DFT results

Crystal, Space group, Method, Result
ScNi8, I4/mmm, DFT-r2SCAN, mean Bader basin volume (Sc) 9.1 Å³; mean Bader basin volume (Ni) 11.7 Å³
Rb3Bi2ScSe6, C2/m, DFT-HSE06, computed least direct gap 2.30 eV; computed band gap with spin-orbit coupling 1.69 eV; computed least direct gap with spin-orbit coupling 1.76 eV
CoAgAl2, P4/mmm, DFT-r2SCAN, interband ε2 (3 eV) 14; interband ε2 (5 eV) 10
BaNiF5, P212121, r2SCAN+U, bulk over shear modulus 2.06; longitudinal sound speed 4.22 km/s; transverse sound speed 2.29 km/s; mean sound speed 2.55 km/s; Debye temperature 319 K; minimum lattice thermal conductivity 0.86 W/(m K)
CePd2Ga3, P6/mmm, DFT-r2SCAN, reflectance (450 nm) 44 %; reflectance (550 nm) 49 %; reflectance (633 nm) 58 %; reflectance (650 nm) 59 %
MoOF3, Cm, r2SCAN+U+rVV10, bulk over shear modulus 1.32; longitudinal sound speed 5.03 km/s; transverse sound speed 3.09 km/s; mean sound speed 3.41 km/s; Debye temperature 439 K; minimum lattice thermal conductivity 1.2 W/(m K)
SrSiN2, C2/c, DFT-r2SCAN, "electrons per atom (filled shells, Si 3p) 1.1; band centre from the valence band top (filled shells, Si 3p) -3.93 eV; electrons per atom (filled shells, N 2p) 4.6; band centre from the valence band top (filled shells, N 2p) -2.15 eV"
LaPtAgSn2, P4/nmm, DFT-r2SCAN, shear modulus 32.6 GPa; Young's modulus 87.9 GPa; Poisson ratio 0.35; density 9.58 g/cm³; hydrostatic bulk modulus 94.7 GPa; universal anisotropy index 0.34
Cs2CuRuCl6, P-3m1, r2SCAN+rVV10, computed band gap 0.00 eV
ZnMn2SnO6, R3, r2SCAN+U, net spin moment (with spin-orbit coupling) 8.00 μB per formula unit
Cs2MnTe3, Cmcm, r2SCAN+rVV10, states at Fermi level with spin-orbit coupling 0.51 per eV per atom
MnPdSi, Pnma, r2SCAN + spin-orbit coupling, magnetic anisotropy constant 0.22 MJ/m³; magnetic anisotropy energy 0.058 meV per magnetic atom; magnetic anisotropy field 0.62 T; magnetic hardness parameter 0.59; bound on the energy product 159 kJ/m³; spin magnetisation 0.89 T
Na3Ni2OsO6, C2/m, r2SCAN+U shifted to the HSE06 gap, computed onset above band gap 0.60 eV; onset of direct absorption at 10 per μm 3.22 eV; direct absorption at 589 nm 0.00 per μm; efficiency of an ideal solar cell 0.5 μm thick by direct absorption 5.7 %
FeNiIrGa, F-43m, DFT-r2SCAN, log moment slope with log volume 0.69; hydrostatic bulk modulus 212 GPa
K3Ca2WO6, C2/m, r2SCAN+U, hole mass (along b) 36 m_e; hole mass (at 5° from a) 38 m_e
Cs3Ce2ScS6, C2/m, r2SCAN+rVV10, nearest neighbours (Sc–S) 2.66 Å; nearest neighbours (Ce–S) 2.86 Å; nearest neighbours (Cs–S) 3.43 Å